SiH3(NMe2) adsorbed on α-cristobalite SiO2(101) with 4.9 single silanols per nm², coverage 0.61 per nm², intact / CCSD(T)-corrected RPA+rSE//r2SCAN+rVV10 (remark: not checked against measurements) / adsorption energy, defined as E(adsorbate/surface) − E(surface) − E(free adsorbate) -0.64 eV
HfBr4 adsorbed on H-terminated Si(100)-(2×1) with one H per dimer atom, coverage 0.85 per nm², intact / rev-vdW-DF2//r2SCAN+rVV10 (remark: not checked against measurements) / adsorption energy, defined as E(adsorbate/surface) − E(surface) − E(free adsorbate) -0.43 eV
atomic Br adsorbed on hydroxylated monoclinic HfO2(-111), with 2.3 terminal OH and 2.3 bridging OH per nm², coverage 0.76 per nm² / r2SCAN+rVV10 (remark: not checked against measurements) / adsorption energy, defined as E(adsorbate/surface) − E(surface) − E(free adsorbate) -1.08 eV / adsorption energy relative to ½ Br2 0.09 eV
MoOCl4 adsorbate on non-crystalline Al2O3 with an areal density of 7.2 OH groups per nm², coverage 0.90 per nm², intact / HSE06-D3//r2SCAN+rVV10 (remark: not checked against measurements; one small patch, and a learned potential made the glass; the surface is metastable, as it has a lower form) / adsorption energy, defined as E(adsorbate/surface) − E(surface) − E(free adsorbate) -1.71 eV